- α-cristobalite SiO2(101) with 4.9 single silanols per nm², reaction O-BCl2* + N2H4 → O-BCl(NHNH2)* + HCl (co-reactant's ligand exchange; following O-H* + BCl3 → O-BCl2* + HCl; the grafted B is bonded to one O of the surface), 1.63 nm² cell: r²SCAN+rVV10 (remark: the saddle covers only part of the step) saddle-point distance R(H···Cl) of the bond formed in the reaction 2.03 angstrom, saddle-point distance R(B···N) of the bond formed in the reaction 1.55 angstrom, saddle-point distance R(N···H) of the bond broken in the reaction 1.06 angstrom, saddle-point distance R(B···Cl) of the bond broken in the reaction 2.88 angstrom
- α-Al2O3 (R-3c), V on Al's site, neutral, 2 unpaired electrons: DFT-PBEsol d(V–O) for the 3 closest O atoms 1.94 angstrom, V–O distance (4th to 6th nearest O atoms) 2.03 angstrom
- Ti on free-standing pristine 1L 1H-WSe2 under +2% biaxial strain (tensile), adatom at its adsorption site, supercell with 81 sheet atoms: r²SCAN+rVV10 highest occupied level relative to vacuum on the atom side -3.81 eV, absolute LUMO level on the vacuum scale, atom side -3.68 eV
- monoclinic HfO2(-111), bare before 0.8 nm⁻² of HF was added, recoil ejection of HfF from the surface, HfF with its shared ligands kicked outward normal to the surface, its Hf bonded to 6 surface O atoms and its F atoms making 1 bonds to surface Hf, Hf 1.71 Å under the uppermost atom, 1.31 nm², 0 K: HSE06 on r²SCAN geometries (remark: not checked against measurements) neutral HfF removal energy at frozen geometry 22.74 eV
- H-saturated Si(100)-2×1 (two H per dimer, one on each Si), reaction Si-H* + AlMe2Cl → Si-Me* + AlHMeCl (ligand's swap with surface hydrogen), simulation cell of area 1.18 nm²: transition-state theory on rev-vdW-DF2//r²SCAN+rVV10 (remark: not checked against measurements) log10 of the number of barrier crossings per second per free site from the gas at 1 Torr and 100 °C -7.5, log10 of the number of barrier crossings per second per free site from the gas at 1 Torr and 200 °C -6.0, log10 of the number of barrier crossings per second per free site from the gas at 1 Torr and 300 °C -5.0, log10 of the number of barrier crossings per second per free site from the gas at 1 Torr and 400 °C -4.3, log10(k/s⁻¹) from the adsorbed state at 100 °C -3.0, log10(k/s⁻¹) from the adsorbed state at 200 °C 0.0
- Mo3Al (Pm-3n), La on Mo's site, rich limits set by the pure elements or spontaneous vacancies, ignoring other compounds: PBEsol on r²SCAN geometries (remark: not checked against measurements) dissolution energy of La from bulk La (Mo-rich) 3.72 eV, dissolution energy of La from bulk La (Al-rich) 3.40 eV
- reaction O2* → 2 O* on Ru(10-15) precovered with 1.2 dmbd per nm², 1.69 nm² cell, dmbd: 2,3-dimethylbutadiene: r²SCAN+rVV10//rev-vdW-DF2 (remark: the same calculation in rev-vdW-DF2 missed its lab check on clean surfaces' barriers; any barrier to entering the layer is left out) transition-state energy relative to the gas-phase reactant -2.82 eV
- GaMe3 adsorbed on GaN(0001), with three F for every four top Ga atoms, 0.95 intact molecules per nm²: r²SCAN+rVV10 (remark: not checked against measurements; the slab has an unscreened polarization field; at best metastable, as a reacted form is lower in r2SCAN+rVV10; a bond of the surface opens) adsorption energy (negative if bound) -2.15 eV
- a-In-Mg-O (In:Mg = 5:1) containing an H_i defect, 145-atom model no. 1: HSE06 (relaxed in HSE06) (remark: a learned potential made the glass; the activation energy is too high, to judge by measurements on In-Ga-Zn oxides) minimax barrier for long-range diffusion starting at the lowest-energy site, charge state +1 1.32 eV
- zinc-blende ZnS(110) surface with one H2S for every top-layer Zn, a third of them dissociated into SH and H, surface Zn atom (bonded to 3 S, and to Cl of the adsorbate; 2.1 Å below the adsorbate-free surface's top heavy atom) beside reacted HfCl4 (turned into Cl4H2HfS (with H2S from the slab, on S and Zn)), adsorbate coverage of 0.82 per nm²: PBEsol ΔSCF on r²SCAN+rVV10 geometries (remark: its lab check passed, but had no case like this; the surface is metastable, as it has a lower form; its calibration, in a metal, may not carry over; other products may be lower) Zn 2p3/2 core-level binding energy (CLBE, from the surface's pre-adsorption vacuum level, aligned to one measured peak) 1026.50 eV
- solid Dy(C10H10F7O2)3(phen) (C10H10F7O2 has SMILES CC(C)(C)C(=O)C=C([O-])C(F)(F)C(F)(F)C(F)(F)F), molecular crystal, space group P21/c, Z = 4 in the primitive cell: rev-vdW-DF2 mean bond length ⟨d(Dy–O)⟩ 2.316 angstrom, mean bond length ⟨d(Dy–N)⟩ 2.563 angstrom, shortest non-bonded C...H distance between molecules 2.76 angstrom, shortest non-bonded F...H distance between molecules 2.51 angstrom, shortest nonbonded C...C distance between molecules 3.43 angstrom
- amorphous indium-zinc oxide (5:1 In:Zn), H atom (of a hydroxyl; nearest O at 0.968 and 2.11 Å; its O has In at 2.13 Å (which has 6 O), In at 2.29 Å (5 O), In at 2.36 Å (6 O)) at interstitial H (charge +1; as a hydroxyl; nearest metals In at 2.5 Å, In at 2.6 Å, In at 2.7 Å, In at 2.8 Å and In at 3.2 Å): LAK on r²SCAN geometries (remark: such values missed their lab check, which had only other elements; a learned potential made the glass) C_Q (e²qQ/h) of ²H 0.292 MHz, asymmetry ηQ of the quadrupole coupling tensor 0.04